First-principles data

gas-phase dissociative electron attachment e⁻ + Rh(hfac)(CO)2 → Rh(CO)2 + hfac⁻, hfac: hexafluoroacetylacetonato / ωB97M-V//ωB97X-D3(BJ) (remark: not checked against measurements) / thermochemical threshold Eth(0 K): 0.38 eV
OH-terminated a-SiO2, 4.1 OH/nm², etch step (*O)3Si(OH) + HF(g) → (*O)3SiF + H2O(g) (HF replacing OH), initial Si site coordination: 4 O at 1.59/1.61/1.64/1.65 Å, A_cell = 1.45 nm² / r2SCAN+rVV10 (remark: this method missed its lab check on barriers; a lower path may exist; one patch of a glass that a learned potential made; one site of one small amorphous model; the surface is metastable, as it has a lower form) / barrier height measured from the adsorbed state: 1.48 eV / ΔETS (relative to the separated reactants): 0.74 eV / reverse barrier from the adsorbed products: 1.61 eV
reaction RuBr2(CO)4(g) + e⁻ → RuBr(CO)4⁺(g) + Br(g) + 2e⁻ / r2SCAN-D4//ωB97X-D3(BJ) (remark: not checked against measurements) / thermochemical threshold Eth(0 K): 10.32 eV
clean tungsten (110) surface, reaction HfCpCl3 → C5H4Cl3Hf* + H* (by C-H scission; HfCpCl3 = trichloro(cyclopentadienyl)hafnium), 1.13 nm² supercell, gas pressure 10 Pa / transition-state theory on rev-vdW-DF2//r2SCAN+rVV10 (remark: this method missed its lab check on sticking probabilities; a lower path may exist; the adsorbed molecule has a nearly broken bond; with estimated vibrations) / Arrhenius activation energy of the reaction from the adsorbed state at 250 °C: 0.41 eV / common logarithm of the forward reaction rate coefficient (per second, from the adsorbed state) at 250 °C: 8.8
TiB2 in P6/mmm, dissolved Cu, rich limits set by the pure elements or spontaneous vacancies, ignoring other compounds / PBEsol on r2SCAN geometries (remark: the same calculation in r2SCAN missed its lab check; may not be converged with the cell's size; this route is in doubt) / activation energy for Ti-vacancy-mediated diffusion at equilibrium under Ti-rich conditions, referenced to the most stable site: 13.87 eV / equilibrium Ea for Ti-vacancy-assisted diffusion from the ground-state site, B-rich: 7.20 eV
hydroxylated (001) surface of anatase TiO2 with 4.7 terminal OH groups per nm², N atom (in C4H12N, which has no bond to the surface; bonded to 3 H and C; donating 2 H bonds to O) of reacted BuNH2 (turned into C4H12N (with H from the slab, with no bond to the surface)), adsorbed at an areal density of 0.78/nm² / PBEsol ΔSCF on r2SCAN+rVV10 geometries (remark: not checked against measurements; the real surface's full reconstruction is left out; other products may be lower) / core-level N 1s binding-energy shift (relative to N bonded to 2 H and C in gaseous BuNH2): 2.36 eV
adsorbate-free Rh(111), surface Rh atom (bonded to H and 9 Rh; level with the adsorbate-free surface's top heavy atom; one of 3 alike) beside the adsorbed product of the step OH* → O* + H* (earlier: OH is adsorbed alone), adsorbed at an areal density of 1.01/nm² / PBEsol ΔSCF on r2SCAN+rVV10 geometries (remark: the product may have lower forms) / Rh 3d5/2 core-level binding energy (CLBE, Fermi-level reference, aligned to one measured peak): 306.81 eV / Rh 3d5/2 binding energy shift relative to the substrate peak: -0.41 eV
In-Ga-Zn oxide (amorphous, 2:2:1 metal atomic ratio), Zn atom (bonded to 4 O at 1.91 to 2.08 Å) (the highest in coupling of 3 such), non-defective cell, melt-quench realization 1 / DFT (r2SCAN) (remark: such values missed their lab check; a learned potential made the glass) / ⁶⁷Zn NMR quadrupolar coupling parameter C_Q: 26.2 MHz / asymmetry parameter of the nuclear quadrupole interaction: 0.68
polar o-ZrO2 with 6.25% of the cations replaced by Sc and 1.56% of the O sites left vacant as compensation, Zr30Sc2O63 SQS supercell, one configuration, matched to the polar phase's (001) plane at -1% biaxial strain, own lowest-energy orientation / r2SCAN+rVV10 (remark: not checked against measurements) / min(apc, bpc, cpc): 5.009 Å / middle pseudocubic lattice parameter: 5.127 Å / long-axis lattice parameter of the pseudocubic cell: 5.208 Å
4H-carborundum, Si interstitial (Si_i), spin state with total moment 0 μB for defect charge +4 and 1 μB for defect charge +3, metastable form of the defect at charge +4 / HISS (remark: one charge is never the lowest (negative U); an unsure charge correction; such values missed their lab check) / vertical emission energy for radiative electron capture at charge state +4: 3.01 eV / vertical optical transition energy for hole ionization at q = +4: 0.67 eV
monoclinic hafnium dioxide in P2_1/c, No. 14, pair made of a vacant O site and a Ti substitutional on Hf (VO–TiHf), charge 0, spin 1, on the O site with 3 Hf at a mean 2.08 Å, about C1 symmetry, nucleus: Hf with 6 O at 2.01 to 2.24 Å, 3.35 Å from the atom with the most spin / hybrid DFT (HSE06) (remark: hardly checked against measurements for such a metal; the isotropic part lacks core polarization) / ¹⁷⁷Hf Fermi contact hyperfine interaction: 25.3 MHz / ¹⁷⁷Hf anisotropic hyperfine parameter b (A∥ = a + 2b): 4.11 MHz
O⁺ elimination from RhO(OH)2⁺ in vacuum to yield Rh(OH)2 / ωB97M-V//ωB97X-D3(BJ) (remark: not checked against measurements; a ground state's spin is unsure) / 0 K dissociation energy: 7.12 eV
As dangling bond (backed by two Ga and one As) with added H near the interface of Al2O3 on As-terminated GaAs(001), depth 1.2 Å in GaAs from interface 2, between its lower As-terminated (001) face and Al2O3 / DFT (r2SCAN) (remark: one site in one model; shallow levels aren't counted; a lower structure may be missing) / thermodynamically stable charge state for all Fermi levels in the GaAs gap: 0.00 e
Mo(CH2CHCH2)Cp(CO)2 adsorbed on Mo(110) / detailed balance with unit sticking on r2SCAN+rVV10//rev-vdW-DF2 (remark: the same calculation in rev-vdW-DF2 missed its lab check on binding energies) / log₁₀ of the desorption rate coefficient in s⁻¹ at 200 °C: -41.9 / log₁₀ of the desorption rate coefficient in s⁻¹ at 300 °C: -31.0 / log₁₀ of the desorption rate coefficient in s⁻¹ at 400 °C: -23.4
the gas-phase reaction CrO2(OH)2 → CrO2(OH) + OH / CCSD(T)//PBE0-D3(BJ) (remark: not checked against measurements; a large T1 diagnostic) / BDE at 298 K: 340.4 kJ mol⁻¹
amorphous phase of HfSiO4, reaction Si-O + H2 → Si-H + H-O of one molecule with one Si-O bond, at the bond with the lowest-energy activated complex found / rev-vdW-DF2 on r2SCAN+rVV10 geometries (remark: barely checked against measurements; a learned potential made the glass; probably about 0.2 eV too low, to judge by coupled cluster on molecules; the search is unsure in glasses with a metal; the attacked bond doesn't fully break) / barrier to reaction from the molecule's energetically most favourable state beside the bond: 1.17 eV